{"formula": "4H-SiC", "case": "As replacing Si next to H at an interstitial site, hexagonal Si site, spin moment 0 μB in charge state +2 and 1 μB in charge state +1, metastable in charge state +1", "xc": "HSE06 + one-dimensional multiphonon theory", "remark": "one charge is never the lowest (negative U); the pair isn't bound at some charges; one vibration describes it poorly; from an extrapolated curve; near or past the s-wave limit, so it only shows fast capture; such values missed their lab check badly, and real capture can be far faster", "direct NMP electron capture cross section, 300 K, charge state +2 [cm²]": 9.7e-14, "direct NMP electron capture cross section, 150 K, charge state +2 [cm²]": 1.9e-13, "direct NMP electron capture cross section, 450 K, charge state +2 [cm²]": 6.4e-14, "direct multiphonon rate coefficient for electron capture at T = 300 K into the defect with initial charge q = +2 [cm³/s]": 1.9e-06, "thermal activation energy of σn near 300 K, electron capture at q = +2 [eV]": -0.03}
{"formula": "AlN", "case": "Tc replacing Al, total spin moment of 2 μB in the +2 charge state and 1 μB in the +1 charge state", "xc": "HSE06 + one-dimensional multiphonon theory", "remark": "such values missed their lab check badly, and real capture can be far faster", "hole capture cross section by direct multiphonon emission at 300 K for the defect in charge state +1 [cm²]": 1.8e-24, "hole capture cross section by direct multiphonon emission at 450 K for the defect in charge state +1 [cm²]": 1.3e-23, "Cp (300 K, direct multiphonon capture, defect charge q = +1 before capture) [cm³/s]": 1.6e-17, "Ea of the hole-capture cross-section σp(T) around 300 K (initial charge state q = +1) [eV]": 0.12}
{"formula": "monoclinic HfO₂", "case": "C replacing O next to Si replacing Hf, O site type: 4 × Hf at mean 2.20 Å, spin polarization 0 μB at q = +2 and 1 μB at q = +1, metastable minimum used for q = +2", "xc": "HISS + one-dimensional multiphonon theory with HSE06 coupling", "remark": "it has rearranged away from the named sites; one charge is never the lowest (negative U); the host also self-traps holes; such values missed their lab check badly, and real capture can be far faster", "hole capture cross section by direct multiphonon emission at 300 K for the defect in charge state +1 [cm²]": 6.7e-23}
{"formula": "β-Ga2O3", "sg": "C2/m", "case": "P on O's site, on the O site with 4 Ga neighbours at a mean 2.01 Å, and after taking an electron on the O site with 3 Ga neighbours at a mean 1.87 Å, net spin 0 μB at charge +7 and 1 μB at charge +6", "xc": "HSE06 + one-dimensional multiphonon theory", "remark": "it has rearranged away from the named sites; the same atoms are lower as another defect; one charge is never the lowest (negative U); an unsure charge correction; one vibration describes it poorly; from an extrapolated curve; near or past the s-wave limit, so it only shows fast capture; such values missed their lab check badly, and real capture can be far faster", "direct NMP electron capture cross section, 300 K, charge state +7 [cm²]": 1.3e-11, "direct NMP electron capture cross section, 150 K, charge state +7 [cm²]": 2.7e-11, "direct NMP electron capture cross section, 450 K, charge state +7 [cm²]": 8.3e-12, "direct multiphonon rate coefficient for electron capture at T = 300 K into the defect with initial charge q = +7 [cm³/s]": 0.00030, "thermal activation energy of σn near 300 K, electron capture at q = +7 [eV]": -0.03}
{"formula": "ordered Hf₀.₅Zr₀.₅O₂", "sg": "Pc", "case": "C replacing O next to H at an interstitial site, O site, 2 Hf + 1 Zr neighbours at a mean 2.11 Å, net moment 1 μB at charge +2 and 0 μB at charge +1, metastable form at charge +1", "xc": "r²SCAN + one-dimensional multiphonon theory with HSE06 coupling", "remark": "it has rearranged away from the named sites; one charge is never the lowest (negative U); the host also self-traps holes; depends on where the coupling is taken; such values missed their lab check badly, and real capture can be far faster", "hole capture cross section by direct multiphonon emission at 300 K for the defect in charge state +1 [cm²]": 7.9e-18}
{"formula": "ZnGaInO₄", "sg": "P2/m", "case": "Mg replacing Zn next to N replacing O, cation-ordered model, O sublattice site surrounded by 2 Ga + 2 Zn at 1.99 Å on average, spin moment 1 μB at charge +2 and 0 μB at charge +1, higher-energy local minimum at charge +1", "xc": "DD-r²SCAN + one-dimensional multiphonon theory with HSE06 coupling", "remark": "one charge is never the lowest (negative U); the pair isn't bound at some charges; other routes probably dominate; such values missed their lab check badly, and real capture can be far faster", "direct NMP electron capture cross section, 300 K, charge state +2 [cm²]": 2.7e-16}
{"formula": "bixbyite In2O3", "sg": "Ia-3", "case": "Mg on In's site next to a vacancy of O, on the In site with 6 O neighbours at a mean 2.19 Å, net spin 1 μB at charge +2 and 0 μB at charge +1, in a metastable form at charge +1", "xc": "DD-r²SCAN + one-dimensional multiphonon theory with HSE06 coupling", "remark": "other routes probably dominate; such values missed their lab check badly, and real capture can be far faster", "direct NMP electron capture cross section, 300 K, charge state +2 [cm²]": 7e-18}
{"formula": "bixbyite Y₂O₃", "case": "N replacing O, total spin moment of 1 μB in the 0 charge state and 0 μB in the -1 charge state", "xc": "r²SCAN + one-dimensional multiphonon theory with HSE06 coupling", "remark": "such values missed their lab check badly, and real capture can be far faster", "direct NMP electron capture cross section, 300 K, charge state 0 [cm²]": 2e-24}
{"formula": "wurtzite GaN", "sg": "P63mc", "case": "Fe on Ga's site next to a vacancy of Ga, net spin 6 μB at charge -2 and 5 μB at charge -3, in a metastable form at charge -3", "xc": "HISS + one-dimensional multiphonon theory with HSE06 coupling", "remark": "the spin is unsure; such values missed their lab check badly, and real capture can be far faster", "direct NMP electron capture cross section, 300 K, charge state -2 [cm²]": 3.5e-21}